First-principles data

Be2Zn3Se3TeS (Cm) by HSE06 -> ⟨d_NN⟩ (Be site, 4-fold coordination) 2.286 Å